Simulation summary

Compound, Symmetry, Case, Theory, Result
Hf1 Ni1 P1, P63/mmc, -, LDA (VWN), density of states within about 0.2 eV of the Fermi level 0.533 states/eV per atom
MoP2 (molybdenum diphosphide), Cmc21, -1.5% uniaxial deformation along [100], PBEsol, "density of states within about 0.2 eV of the Fermi level 0.159 states/eV per atom; energy relative to the unstrained cell 2.873 meV/atom; uniaxial stress, positive in tension -4.333 GPa"
Mn1 Mo1 Ti1, Imma, -, LDA, density of states within about 0.2 eV of the Fermi level 0.978 states/eV per atom; spin polarisation near the Fermi level 20.58 %; largest spin moment on one atom 0.852 μB
TaNbMo4, P-3m1, -, PBEsol, density of states within about 0.2 eV of the Fermi level 0.474 states/eV per atom; shear modulus (Hill average) 102.8 GPa; Young's modulus (Hill average) 271.4 GPa; elastic constant C11 390.6 GPa; elastic constant C12 174.2 GPa; elastic constant C13 198.8 GPa
Se3 Te1 Ti1 Zr1, P3m1, -, HISS, density of states within about 0.2 eV of the Fermi level 0.093 states/eV per atom
Ge2 Ni2 Pd1 V1, P4mm, under 5 GPa, r²SCAN+SOC, density of states within about 0.2 eV of the Fermi level 0.833 states/eV per atom
TiAs, P4/nmm, -, PBEsol, "density of states within about 0.2 eV of the Fermi level 0.665 states/eV per atom; mean Fermi velocity 3.837 10⁵ m/s; Drude plasma energy (mean over directions) 4.255 eV; Drude plasma energy (in the basal plane) 4.896 eV; Drude plasma energy (along c) 2.526 eV; resistivity times mean free path, ρλ (mean over directions) 12.54 10⁻¹⁶ Ω m²"
V2MoFe, F-43m, -, PBEsol, density of states within about 0.2 eV of the Fermi level 0.937 states/eV per atom; mean Fermi velocity 2.333 10⁵ m/s; spin polarisation near the Fermi level 15.55 %; shear modulus (Hill average) 97.25 GPa; Young's modulus (Hill average) 256.6 GPa; elastic constant C11 423.8 GPa
C4 Nb1 Ta2 V1, Pmmm, -, PBEsol, density of states within about 0.2 eV of the Fermi level 0.406 states/eV per atom; shear modulus (Hill average) 214.7 GPa; Young's modulus (Hill average) 529.2 GPa; Poisson's ratio (Hill average) 0.232; longitudinal speed of sound in a polycrystal 7.496 km/s; transverse speed of sound in a polycrystal 4.427 km/s
Cu1 Mg1 Ni1 Zn1, F-43m, under 10 GPa, WC, density of states within about 0.2 eV of the Fermi level 0.388 states/eV per atom; mean Fermi velocity 8.219 10⁵ m/s
Ga2 Ni1 Rh3, P-3m1, +0.75% shear deformation between [0001] and [11-20], vdW-DF-cx, density of states within about 0.2 eV of the Fermi level 0.971 states/eV per atom; spin polarisation near the Fermi level -27.82 %; largest spin moment on one atom 0.482 μB
In1 Pt1 Rh1 Sc1, I-4m2, -, vdW-DF-cx, density of states within about 0.2 eV of the Fermi level 0.302 states/eV per atom; mean Fermi velocity 6.740 10⁵ m/s
Au2 Mo1 Ta1, Pmmm, cell parameters taken from TaMoIr2, MS2, density of states within about 0.2 eV of the Fermi level 0.884 states/eV per atom; mean Fermi velocity 3.702 10⁵ m/s
Al2 Ba1 Ca1 Hg2, P-3m1, -, LDA (VWN), density of states within about 0.2 eV of the Fermi level 0.430 states/eV per atom
Ba4MgCd, P4/mmm, -, LAK, density of states within about 0.2 eV of the Fermi level 0.986 states/eV per atom
Ir1 Ta1, Cmmm, cell parameters taken from VIr, HSE12s, density of states within about 0.2 eV of the Fermi level 0.407 states/eV per atom; mean Fermi velocity 4.566 10⁵ m/s
Ag1 Au3 Hf2, P4mm, -, PBEsol, density of states within about 0.2 eV of the Fermi level 0.490 states/eV per atom; elastic constant C11 175.5 GPa; elastic constant C12 175.4 GPa; elastic constant C13 125.8 GPa; elastic constant C33 292.1 GPa; elastic constant C44 67.02 GPa
In2 Ni1 Zr6, P-62m, -, LDA, density of states within about 0.2 eV of the Fermi level 1.328 states/eV per atom
Al1 Cu7, P-6m2, cell parameters taken from Zn7Al, HSE06, density of states within about 0.2 eV of the Fermi level 0.230 states/eV per atom
Al4 Pt1, I4/mmm, -, WC, density of states within about 0.2 eV of the Fermi level 0.344 states/eV per atom
RhPt, P4/mmm, -, LDA, density of states within about 0.2 eV of the Fermi level 1.688 states/eV per atom; mean Fermi velocity 4.049 10⁵ m/s
Nb1 Ti1, Fd-3m, -, LDA, density of states within about 0.2 eV of the Fermi level 1.897 states/eV per atom; mean Fermi velocity 3.517 10⁵ m/s
NbCr2C2, R-3m, -, mBEEF, density of states within about 0.2 eV of the Fermi level 0.906 states/eV per atom
C1 Ga1 Ti2, R3m, -, rMS-RPBEl, density of states within about 0.2 eV of the Fermi level 0.311 states/eV per atom; mean Fermi velocity 4.563 10⁵ m/s